Q: What does HSE06 give for Ti6Ta2Mo [P-3]?
A: The density of states within about 0.2 eV of the Fermi level is 0.573 states/eV per atom.

Task: estimate the PBEsol+U result for a Cd dopant on a Mn site (CdMn) in orthorhombic KMnF₃ [Pnma] (1 in 8) (remark: not the ground state).
Answer: theoretical widest gap near the Fermi level 2.413 eV and theoretical gap between filled and empty levels 2.413 eV

Q: What does PBEsol give for a Pb dopant on a Zr site (PbZr) in tetragonal ZrS [P4/nmm] (1 in 16)?
A: The density of states within about 0.4 eV of the Fermi level is 0.564 states/eV per atom.

Task: estimate the PBEsol result for a Sc dopant on a Zr site (ScZr) in a sheet of ZrTiSe₂Te₂ (1 in 12) (remark: doubtful).
Answer: net spin moment of the cell 1 μB

Q: What does r2SCAN+rVV10 give for the neutral Lu vacancy (VLu) in monoclinic Lu₂Ge₂O₇ [C2/m] (33-atom cell, from the pure elements)?
A: The defect formation energy is 16.1 eV.

Q: What does SevenNet-l3i5 (machine-learned potential) give for neutral antisite Mn on the Fe sublattice (MnFe) in tetragonal MnFeSi₂ [P4/mmm] (32-atom cell, from the pure elements)?
A: The defect formation energy is 0.1 eV.

Task: estimate the r2SCAN result for a Sn dopant on an In site (SnIn) (site 2 of 3) in monoclinic BiIn₃Se₆ [P2₁/m] (1 in 12) (remark: doubtful).
Answer: net spin moment of the cell 0.333 μB and largest spin moment on one atom 0.064 μB

Q: What does r2SCAN+D3(BJ) give for a Sn dopant on a Ge site (SnGe) in monoclinic NaGeSbO₅ [C2/c] (1 in 6)?
A: The substitution energy is 1.2 eV.